DFT results

Task: estimate the ωB97X-D3(BJ) result for the gas-phase reaction RuCp2 + Si(NH2)4 → Ru(NH2)Cp + Si(NH2)3(cyclo[CHCHCHCHCH]) (second reactant: a molecular model of an amino group; surface modeled: silicon nitride) (remark: another of the model's groups binds in the highest saddle, which may lie too low).
Answer: relative entropy ΔS of the singlet TS in step 1 of 2 at 298 K and 1 bar (separated reactants as zero) -175.2 J/(mol K) and vibrational zero-point term in H(TS) − H(separated reactants) for elementary step 1 of 2 along the singlet route 5.5 kJ mol⁻¹